First-principles data

interstitial O at the asymmetric 52.2° grain boundary (3 -4 0)/(2 -11 10) (Σ75) in bcc Mo, site ranked 42 of 142 from the most stable by a learned potential, 0.67 solute atoms per nm²
functional: r²SCAN + Landauer transport
remark: this method missed its lab check on pure metals' clean boundaries
change in specific resistance relative to the clean grain boundary: 0.042 fΩ m²
resistance-area product: 0.986 fΩ m²
mean probability of electron backscattering into the (3 -4 0) grain for incidence from that grain: 54.1 %
mean probability of electron backscattering into the (2 -11 10) grain for incidence from that grain: 53.4 %
conductance per area from the Landauer formula: 0.5448 ×10¹⁵ S/m²

N solute at the (20-21)[1-210] STGB in hcp Ru, interstitial site, solute coverage 1.39 atoms/nm²
functional: LAK + Landauer transport
remark: the same calculation in r2SCAN missed its lab check on pure metals' clean boundaries; may not be converged
change in specific resistance relative to the clean grain boundary: 0.024 fΩ m²
resistance-area product: 0.490 fΩ m²
electron reflection coefficient R (mean): 42.4 %
conductance per area from the Landauer formula: 0.8660 ×10¹⁵ S/m²